With DFT (r2SCAN), we obtain for Cu_Ni at the Σ5 (210)[001] STGB of CsCl-type NiAl (one solute per 0.73 nm² of GB, occupying the Ni site that is most compressed) (remark: not checked against measurements) a segregation energy relative to a substitutional site in bulk NiAl (negative = favorable segregation) of -0.25 eV.